Ti2MnFe (P4/mmm, No. 123) by r2SCAN → net spin moment 0.39 Bohr magnetons per atom